Computed values

monoclinic Ti9Mg7Cu2N18 (C2/m, No. 12) | DFT-r2SCAN (remark: the magnetic order is undecided) | largest atomic moment: 0.51 μB | magnetisation: 0.07 T | size of the spin polarisation at Fermi level: 100 % | lead of parallel spins over the best other order: 0.0 meV per magnetic atom
monoclinic Zr4Sc8Cs3O8N8 (Cm, No. 8) | r²SCAN+rVV10 | volume: 14.1 Å³/atom
ZnFeSi2N4 (P21) | DFT-r2SCAN | bulk modulus: 209 GPa
Ba9As2Se6 (C2/m) | DFT-r2SCAN | density: 4.77 g/cm³ | cohesive energy: 4.36 eV/atom
PdAlTe2 (P-3m1) | r²SCAN+rVV10 | volume: 27.4 Å³/atom
cubic Ni2V3Si (210) (Fd-3m, No. 227), no spin | DFT-PBEsol | surface energy: 2.57 J/m2
SrLaAlGeN4 (I-4), site: Sr | PBEsol, at the ground state's structure | estimated depth of Ce³⁺'s 5d level below the conduction band: 0.88 eV
triclinic V4MgO10 (P-1, No. 2) | r²SCAN+U | shear modulus: 51 GPa | Young's modulus: 125 GPa
orthorhombic TiAl2Ac2BaO9 (Cmmm, No. 65), Ag interstitial (Ag(i)) | the study of a defect (r²SCAN, against HSE06's band edges) | defect's formation energy in mid-gap, under the growth that favours it: 6.95 eV | mid-gap cost of interstitial Ag from its element: 6.95 eV
Ti7Nb2N9 (R-3m), (01-18) surface | DFT-r2SCAN | work function: 3.30 eV
NiZnAs (P4/nmm) | DFT-r2SCAN | shear modulus: 50 GPa | Young's modulus: 132 GPa
orthorhombic BeZnS2 (Pmc21, No. 26) | DFT-HSE06 | net moment: 0.00 μB/atom